Calculated properties

compound; symmetry; functional; average distance from Nb to its 5 nearest neighbors [angstrom]
HfNb3Ta4Ge4; Amm2; r²SCAN; 2.737